a free-standing (110) film of 8 cation layers cut from polar orthorhombic (Pca21) HfO2, polar axis c, at -3% biaxial strain, bare by one-shot HSE06 on r2SCAN+rVV10 orbitals and geometries (remark: this method missed its lab check; it may have no barrier to the lower form; only metastable; the k-mesh can miss a band edge) → ionisation energy (from the bulk band edge, mean of both faces) 6.99 eV
freestanding ZrO2 membrane with (110) faces and 8 cation layers, derived from the polar oIII polymorph (Pca2_1), c is the polar axis, O adatoms bound as peroxide, 1 per 37 Å² on each surface by r2SCAN+rVV10 (remark: the same calculation in HSE06 missed its lab check; the k-mesh can miss a band edge) → ionisation energy (from the bulk band edge, mean of both faces) 6.63 eV
free-standing (100) slab of tetragonal (P42/nmc) Hf0.5Zr0.5O2 with 8 cation layers, 3.6 × 3.6 × 5.2 Å cell setting, Hf/Zr ordered in alternate layers, substitutional NH on 3 O site(s) per 37 Å² of each surface by r2SCAN+rVV10 (remark: not checked against measurements; it may have no barrier to the lower form; sensitive to the arrangement of H; only metastable; the k-mesh can miss a band edge) → ionisation energy (mean of both faces) 4.74 eV, electron affinity (mean of both faces) 0.96 eV, calculated band gap (counting any surface states) 3.8 eV